Simulation summary

Calculations on tetragonal Na3LiTe2 (No. 115) with DFT-PBEsol yield a directionally averaged long-wavelength refractive index of 2.123 and an optical anisotropy Δn (ne − no) of -0.002. Calculations on monoclinic Mg4NbBiN6 (No. 8) with DFT-PBEsol (remark: doubtful: two programs disagree under PBEsol) yield a directionally averaged long-wavelength refractive index of 2.522. With SOGGA11, we obtain for orthorhombic Na2InGaH4 (No. 38) (remark: doubtful) a directionally averaged long-wavelength refractive index of 2.801. As measured, CaAl2Ge2O8 (phase not stated) has a refractive index of 1.647 (at 589 nm, greatest principal value). With DFT-PBEsol, we obtain for trigonal CaAl2Ge2O8 (No. 147) a directionally averaged long-wavelength refractive index of 1.702 and an optical anisotropy Δn (ne − no) of 0.000.